We ran r2SCAN on HgZn$_3$Se$_2$Te$_2$ (Cm, No. 8) and found that its reciprocal of the direction-averaged inverse hole effective mass is 0.208 m_e.

When LiMg$_2$GaS$_4$ (I$\bar{4}$2m, No. 121) is calculated with PBEsol+D3, the reciprocal of the direction-averaged inverse hole effective mass is 0.691 m_e.

We ran vdW-DF-cx on Mg$_2$CdZn$_2$S$_5$ (R3m, No. 160) and found that its reciprocal of the direction-averaged inverse hole effective mass is 0.597 m_e.

We ran WC on Au$_3$VSe$_4$ (P$\bar{4}$3m, No. 215) and found that its reciprocal of the direction-averaged inverse hole effective mass is 0.384 m_e, its shear modulus (VRH average) is 14.66 GPa, its Young's modulus (Voigt–Reuss–Hill average) is 38.48 GPa, its elastic stiffness coefficient c$_{11}$ is 60.07 GPa and its elastic stiffness coefficient c$_{12}$ is 21.29 GPa.

We ran BLYP on NaLiCdI$_4$ (P2/m, No. 10) (remark: doubtful) and found that its reciprocal of the direction-averaged inverse hole effective mass is 1.014 m_e.

We ran TASK on RbKCdS2 (I-4m2) and found that its reciprocal of the direction-averaged inverse hole effective mass is 2.204 m_e.

We ran BEEF-vdW on MgHgZn$_2$Se$_4$ (P3m1, No. 156) and found that its reciprocal of the direction-averaged inverse hole effective mass is 0.188 m_e, its shear modulus (VRH average) is 17.86 GPa, its Young's modulus (Voigt–Reuss–Hill average) is 47.39 GPa, its elastic stiffness coefficient c$_{11}$ is 69.11 GPa and its elastic stiffness coefficient c$_{12}$ is 34.89 GPa.

When Sc$_2$Se$_2$Te (R3m, No. 160) is calculated with EV93, the reciprocal of the direction-averaged inverse hole effective mass is 0.490 m_e.

We ran TASK on K$_2$SrMgP$_2$ (P$\bar{4}$m2, No. 115) (remark: doubtful) and found that its reciprocal of the direction-averaged inverse hole effective mass is 6.526 m_e.

When HfSi3C4 (R3m) is calculated with GFN1-xTB (tight binding) (remark: doubtful), the reciprocal of the direction-averaged inverse hole effective mass is 2.301 m_e.

When LuSc2AlN4 (R3m) is calculated with r2SCAN, the reciprocal of the direction-averaged inverse hole effective mass is 0.407 m_e.

We ran LDA on KAlS$_2$ (I$\bar{4}$2d, No. 122) and found that its reciprocal of the direction-averaged inverse hole effective mass is 0.845 m_e.